Computed values

We ran PBE+D3(BJ) on Sn3HfS8 [No. 8] (remark: doubtful: the gap is so narrow that the bands may be inverted) and found that its hole conductivity effective mass (directional harmonic mean) is 0.761 m0. We ran PBE+D3(BJ) on HfSn3Se4S4 [Pm] (4 + 4 superlattice) and found that its enthalpy of formation is -0.68 eV per atom. We ran LDA on a two-dimensional (2D) nanosheet of tungsten disulfide (WS2) (bilayer, one layer rotated by 180°, S directly above W) and found that its conduction band minimum below the vacuum level is 4.16 eV. When LiSbSe2 [No. 59] is calculated with HSE06@PBE, the theoretical bandgap is 0.57 eV. We ran r2SCAN+D3(BJ)-ATM on a sheet of Y2Te2Se (two layers, turned 180°, Te over Y) and found that its conduction band minimum below the vacuum level is 4.89 eV. We ran LDA on a two-dimensional (2D) nanosheet of bismuth(III) selenide (Bi2Se3) (2L, parallel orientation, Se eclipsing Se) and found that its theoretical bandgap is 0.55 eV. When a two-dimensional (2D) nanosheet of AsSbSe2Te is calculated with PET-MAD-S 1.6+D3(BJ) (machine-learned potential), the enthalpy of formation is -0.04 eV per atom. When In2GaP2As [Imm2] is calculated with GW (G₀W₀@PBEsol), the theoretical bandgap is 0.86 eV. We ran PBE on LuYO3 [No. 156] (1:1 superlattice) and found that its bulk modulus is 146 GPa. When FeMnNi2 [No. 187] (1:1 superlattice) is calculated with PBEsol, the density of states within about 0.4 eV of the Fermi energy is 1.387 states/eV per atom and the spin polarisation of the electronic states near the Fermi level is -6.98 %. We ran r2SCAN+rVV10 on a two-dimensional (2D) nanosheet of indium monoselenide (InSe) and found that its enthalpy of formation is -0.60 eV per atom. We ran PBE on Zr2HfTaGe4 [Pmmm] (1 + 1 superlattice) and found that its density of states within about 0.4 eV of the Fermi energy is 0.466 states/eV per atom.